Calculated properties

formula	symmetry	system	functional	result	experiment
low cristobalite (SiO2)	-	(001) slab, 8.8 Å slab	PBE0@PBE	CBM depth below vacuum 3.7 eV	SiO2 (amorphous): electron affinity 0.9 eV (300 K, approximate)
trigonal Ni2In3	P-3m1	(0001) slab, 10.5 Å slab	LDA	mean nearest-neighbour (NN) spacing 2.592 Å; film thickness measured between the outermost atomic centers 8.834 Å; shortest interatomic distance 2.574 Å	-